Q: What does r²SCAN give for a Cd_Ru center in rutile RuO2 (12.5% Cd substitution)?
A: The unit-cell parameter a is 4.549 Å, the lattice parameter c is 3.117 Å, the average bond length at the dopant site (6 nearest neighbors) is 2.188 Å and the ΔV/V (per-atom volumes) is 3.433 %.